With r2SCAN meta-GGA, we obtain for La2Cr3O9 in C2/m a largest atomic moment of 1.64 μB, a magnetisation of 0.00 T and a size of the spin polarisation at Fermi level of 0.0 %.